DFT results

When a Cr interstitial neighboring In on a lattice site in Si (charge +1, spin 2, about Cs symmetry, nucleus: Si with 4 Si at 2.33 to 2.41 Å and 1 Cr at 2.56 Å, 2.56 Å from the atom with the most spin) is calculated with DD-PBE0 on HSE06 geometries (remark: the isotropic part lacks core polarization), the ²⁹Si isotropic hyperfine coupling constant is 7.62 MHz and the ²⁹Si anisotropic hyperfine parameter b (with A∥ = a + 2b) is 0.82 MHz.
When a Be-for-Si substitution in 4H-SiC (4H polytype, charge -1, spin 1/2, on the hexagonal site of Si, about Cs symmetry, nucleus: Si with 4 C at 1.85 to 1.90 Å, 1.85 Å from the atom with the most spin, mean of 2 alike) is calculated with DD-PBE0 on HSE06 geometries (remark: the isotropic part lacks core polarization), the ²⁹Si isotropic hyperfine coupling constant is 24.1 MHz and the ²⁹Si anisotropic hyperfine parameter b (with A∥ = a + 2b) is 0.67 MHz.